First-principles data

DFT-PBEsol run on YRh2PtB in P4/mmm, on the lattice of LaRh2PtB (remark: doubtful) finished: ρ(300 K) = 16.7 μΩ-cm